reaction AlCl2F* → AlCl2* + F* on Al/Ir-terminated IrAl(110) precovered with 11.7 F per nm², A = 1.02 nm² | optB88-vdW//rev-vdW-DF2 (remark: the same calculation in rev-vdW-DF2 missed its lab check on clean surfaces' barriers; the surface itself rearranges; an adsorbed state may be short-lived; the layer has a lower arrangement that the search missed; the layer rearranges into a higher form than its reference, and a lower one may exist; may include a further rebuilding of the surface; only an estimate, as no saddle converged) | reaction barrier measured from the adsorbed reactant 1.56 eV
reaction Si2H6* → 2 SiH3* on Ir(111) precovered with 2.5 Me-amd per nm², 1.61 nm² cell, Me-amd: N,N'-dimethylacetamidinate | rev-vdW-DF2 (remark: this method missed its lab check on clean surfaces' barriers; it may split as it lands; the path may rise further; only an estimate, as no saddle converged) | reaction barrier measured from the adsorbed reactant 0.57 eV
the reaction CH3CH2I* → CH3CHI* + H* on Ru(0001) precovered with 3.1 Me-amd per nm², 1.59 nm² cell, Me-amd: N,N'-dimethylacetamidinate | RPBE//rev-vdW-DF2 (remark: the barrier may be too high, as the path starts above the reactants' lowest state; further bonds break past the saddle; the reactant is unbound in this method, so this means little) | reaction barrier measured from the adsorbed reactant 2.11 eV
surface reaction acac(ads) → CH3C(O)CHC(CH2)O(ads) + H(ads) on Rh(100), acac: acetylacetonate | RPBE//rev-vdW-DF2 | reaction barrier measured from the adsorbed reactant 0.65 eV
the reaction Me-amd* → CH3NC(CH3)NCH2* + H* on Co/Si-terminated CoSi2(110), Me-amd: N,N'-dimethylacetamidinate | RPBE//rev-vdW-DF2 | reaction barrier measured from the adsorbed reactant 1.08 eV
reaction AlH2(Me-amd)* → AlH(Me-amd)* + H* on Al/Cu-terminated η2-CuAl(001) (axes b < c < a), Me-amd: N,N'-dimethylacetamidinate | optB88-vdW//rev-vdW-DF2 (remark: the same calculation in rev-vdW-DF2 missed its lab check; the barrier may be too low, as DFT didn't follow the whole path) | reaction barrier measured from the adsorbed reactant 0.65 eV | apparent activation barrier, referenced to the gas-phase reactant -1.85 eV
splitting of surface-bound CoH(PF3)4 into surface-bound Co(PF3)4 and H on the Co/Si-terminated (100) face of CoSi already carrying 2.6 N(CH3)2 adsorbates per square nanometer, A = 1.56 nm² | RPBE//rev-vdW-DF2 (remark: it may split as it lands; the reactant is unbound in this method, so this means little) | reaction barrier measured from the adsorbed reactant 1.42 eV
the reaction Hf(NH)F2* → HfNF2* + H* on Hf/N-terminated HfN(100) | optB88-vdW//rev-vdW-DF2 (remark: the same calculation in rev-vdW-DF2 missed its lab check; the barrier may be too low, as DFT didn't follow the whole path) | reaction barrier measured from the adsorbed reactant 1.05 eV